First-principles data

crystal	symmetry	case	theory	remark	result
InPtY<sub>2</sub>	No. 123	-	rMS-RPBEl	doubtful: it includes the strain energy of another functional's geometry	enthalpy of formation -0.89 eV atom⁻¹
Pd<sub>2</sub>Pt<sub>3</sub>Fe<sub>4</sub>	No. 12	(001) surface, 7.7 Å thin film	DFT (r2SCAN)	-	average DOS within approximately ±0.2 eV of the Fermi level 0.596 states/eV per atom; spin polarization ratio near the Fermi energy -60.12 %; largest local spin magnetic moment μ<sub>spin</sub> 3.479 μB
Sn2TiS4TeSe	Cm	-	rMS-RPBEl	-	average DOS within approximately ±0.4 eV of the Fermi level 0.176 states/eV per atom
Fe6Al2B	P-62m	neutral Fe-on-Al antisite, 27-atom cell	hybrid DFT (HSE06)	-	average DOS within approximately ±0.4 eV of the Fermi level 0.301 states/eV per atom; spin polarization ratio near the Fermi energy -50.64 %; total magnetization of the cell 49.86 μB; largest local spin magnetic moment μ<sub>spin</sub> 3.165 μB
ZnSrSi	No. 194	Ge-for-Si substitution (Ge<sub>Si</sub>), 1/8 substitution	AM05	doubtful: it includes the strain energy of another functional's geometry	ΔE<sub>sub</sub> -0.28 eV
Ti<sub>2</sub>NbHf<sub>2</sub>C<sub>5</sub>	No. 166	neutral vacant Ti site (Va<sub>Ti</sub>), 40 atoms/cell	DFT (r2SCAN)	-	mean radial displacement of the defect's first coordination shell (positive outward) 0.077 Å; largest displacement of a host atom 0.084 Å
Be<sub>2</sub>RbF<sub>5</sub>	No. 5	-	hybrid DFT (HSE06)	doubtful: two programs disagree under PBEsol	lattice parameter c 6.353 Å
dhcp Al	-	neutral lattice vacancy (Va<sub>Al</sub>) (site 2 of 2), 36 atoms/cell	DFT-PBEsol	doubtful	average DOS within approximately ±0.4 eV of the Fermi level 0.380 states/eV per atom
Al<sub>3</sub>EuB<sub>4</sub>O<sub>12</sub>	No. 155	N-for-O substitution (N<sub>O</sub>) (site 2 of 3), 1/24 substitution	hybrid DFT (HSE06)	-	total magnetization of the cell 11 μB; largest local spin magnetic moment μ<sub>spin</sub> 5.963 μB
KLi2F3	I4/mmm	(100) surface, 9.4 Å film	r2SCAN+D3(BJ)	-	ionization potential (IP) 7.53 eV
Cs2SnZn2Te4	C2/m	(010) surface, 6.7 Å film	hybrid DFT (HSE06)	-	calculated bandgap energy 1.79 eV
CdAuKS<sub>2</sub>	No. 13	(010) surface, 16.0 Å thin film	DFT (r2SCAN)	-	calculated bandgap energy 2.44 eV
RbClF	No. 139	-	DFT (LDA)	doubtful	hole effective mass m<sub>h</sub>* harmonically averaged over directions 3.635 mₑ
Hf<sub>3</sub>S<sub>5</sub>Te	No. 157	-	HSE06+D3	-	calculated minimum direct energy gap 1.999 eV
HfTiAg2	P4mm	-	PET-OMAD-S (machine-learned potential)	-	volume 17.6 Å3/atom
Mn<sub>2</sub>ErSi<sub>2</sub>	No. 139	La-for-Er substitution (La<sub>Er</sub>), 1/5 substitution	hybrid DFT (HSE06)	doubtful: the cells may be in different spin or electronic states, so their differences needn't come from the stated change	average DOS within approximately ±0.4 eV of the Fermi level 0.377 states/eV per atom; spin polarization ratio near the Fermi energy -12.69 %; total magnetization of the cell 46.42 μB; largest local spin magnetic moment μ<sub>spin</sub> 3.364 μB